Calculated properties

HfZrCS (11-20) (R3m, no. 160), 6.7-Å-thick slab by HSE06 => work function φ 3.46 eV
SrCu2Al3 (Cmcm, no. 63) by PBEsol => mean density of states in a window of roughly ±0.4 eV centred on EF 0.244 states/eV per atom
Cu2ZnSnS4 (Pmn21), Ga substituting for Sn, 1 in 4 by HSE06 => theoretical gap between the highest occupied and lowest unoccupied levels 0.000 eV
Ag2CdSiS3Te (Cm, no. 8), Br substituting for Te, substituted fraction x = 1/4 by r2SCANh (remark: doubtful) => net μ_spin per cell 0.000 Bohr magnetons, maximum local spin moment 0.000 Bohr magnetons
Ta8NiB6 (Amm2, no. 38), close dopant pair by r2SCAN+SOC => mean density of states in a window of roughly ±0.4 eV centred on EF 0.343 states/eV per atom
ordered Cd0.25Hg0.75Te (11-20) (R3m, no. 160), 6.9-Å-thick slab by HSE06 => theoretical minimum direct band gap 1.554 eV
alpha-tellurium(IV) oxide (P4_12_12, no. 92), Zr substituting for Te, substituted fraction x = 1/8 by HSE06 => theoretical largest energy gap near the Fermi level 3.918 eV, theoretical gap between the highest occupied and lowest unoccupied levels 3.918 eV; vs lab value: undoped TeO2 (α, P41212): optical gap = 3.75 eV
PtNi4Cu4 (I4/mmm, no. 139) by LDA (remark: doubtful: it includes the strain energy of another functional's geometry) => heat of formation 0.01 eV/atom
TiPt7 (C2/m, no. 12), Ta substituting for Ti, substituted fraction x = 1/4 by r2SCAN+SOC => mean density of states in a window of roughly ±0.4 eV centred on EF 0.779 states/eV per atom
Pt8Au (Immm, no. 71) by BEEF-vdW => mean density of states in a window of roughly ±0.4 eV centred on EF 1.455 states/eV per atom
MnFe (P-6m2, no. 187), Mo substituting for Fe, substituted fraction x = 1/18 by HSE06 => mean density of states in a window of roughly ±0.4 eV centred on EF 0.788 states/eV per atom
tetragonal hafnium dioxide (100), 3.6-Å-thick slab by optB88-vdW => electron affinity (EA) 2.57 eV; vs lab value: HfO2 (phase not stated): electron affinity = 2.5 eV
HfTaAl4 (F-43m, no. 216), neutral Ta vacancy, 24-atom supercell by r2SCAN => mean outward NN displacement Δr around the defect 0.026 angstrom, maximum change in position of a host atom 0.047 angstrom
TaMo5 (P-3m1, no. 164) by HSE06 => theoretical band gap 0.00 eV
Rh4Pt5, thin (110)-oriented layer, parent-cubic {100} orientation, thickness of about 12 Å, with replacement of the outermost platinum by nickel by HSE06 => magnetic moment 1.00 μ_B/atom
MgScZn3 (P2_1/m, no. 11) by HSEsol => mean density of states in a window of roughly ±0.4 eV centred on EF 0.382 states/eV per atom
CuTi4InSe8 (I-4m2) by WC => mean density of states in a window of roughly ±0.4 eV centred on EF 0.590 states/eV per atom, electron spin polarization in an energy window around EF 52.93 %, maximum local spin moment 0.812 Bohr magnetons
Ba2Pt6GaAs (11-20) (R-3m, no. 166), 10.0-Å-thick slab by HSE06 => theoretical band gap 0.00 eV
teepleite (Na2H4BO4Cl), Se substituting for Cl, substituted fraction x = 1/4 by N12 => net μ_spin per cell 1.001 Bohr magnetons, maximum local spin moment 0.499 Bohr magnetons
Nb2VSe4 (010) (C2/m, no. 12), 6.9-Å-thick slab by PBEsol (remark: not the ground state) => mean density of states in a window of roughly ±0.2 eV centred on EF 0.600 states/eV per atom, electron spin polarization in an energy window around EF 43.03 %, maximum local spin moment 2.123 Bohr magnetons
Pd2Ni2AgIn5 (11-20) (P3m1, no. 156), 4.4-Å-thick slab by r2SCAN+rVV10 => mean density of states in a window of roughly ±0.2 eV centred on EF 0.577 states/eV per atom
VPtS4 (C2/m, no. 12) by r2SCAN+rVV10 => atomic volume 18.4 Å³/atom
zinc metasilicate (ZnSiO3) (Ibam, no. 72), Fe substituting for Si, substituted fraction x = 1/8 by HSE06 => ΔE_sub 6.12 eV
Ba2AgO3 (Immm), Cl substituting for O (next to 2 Ag), 1 in 15 by r2SCAN+D3(BJ) => mean density of states in a window of roughly ±0.4 eV centred on EF 0.081 states/eV per atom
PdNi2P (Cmcm, no. 63) by PBEsol => theoretical band gap 0.00 eV
WPt3 (Pmmn, no. 59) by HSEsol+SOC => mean density of states in a window of roughly ±0.2 eV centred on EF 0.502 states/eV per atom
MnGeO3 (Cmcm), neutral Ge vacancy, 30-atom cell by PBEsol+DMFT (remark: not the ground state) => long-time d-shell moment in the paramagnet (maximum over sites) 4.841 Bohr magnetons, max. instantaneous d moment 4.856 Bohr magnetons
RhTeBr, S substituting for Br in a sheet, substituted fraction x = 1/12 by PBEsol => ionization potential (IP) 5.18 eV
Sn3Si4C3 (P1, no. 1) by r2SCAN => a-axis lattice constant 3.651 angstrom, b-axis lattice constant 3.653 angstrom, unit cell dimension c 15.64 angstrom
NiAgCu2 (100) (I4/mmm, no. 139), 7.5-Å-thick slab by HISS => work function φ 4.45 eV
ScFeAl2 (P4/mmm, no. 123), neutral Fe vacancy, 32-atom supercell by r2SCAN (remark: doubtful: it relaxed to a cell whose proportions differ from the given one's by over 8%) => mean density of states in a window of roughly ±0.4 eV centred on EF 0.496 states/eV per atom, electron spin polarization in an energy window around EF 0.68 %, net μ_spin per cell 19.68 Bohr magnetons, maximum local spin moment 2.367 Bohr magnetons
Cu2In2TeS3 (C2, no. 5) by HSE06 => average distance between S and its 4 nearest neighbours 2.426 angstrom, average distance between Te and its 4 nearest neighbours 2.671 angstrom